Within HSE06 on r²SCAN geometries, a Ga atom (bonded to 4 O; 3.60 Å from the defect) at interstitial H (charge -1; as H on metal; nearest metals Zn at 1.6 Å, Zn at 1.7 Å, In at 3.3 Å, Zn at 3.4 Å and Zn at 3.4 Å) in reduced-density amorphous InGaZnO4 (ρ = 5.24 g cm⁻³) (remark: such values missed their lab check; a learned potential made the glass; usually not the lowest form at this charge) is found to have a ⁷¹Ga QCC (C_Q) of 20.8 MHz.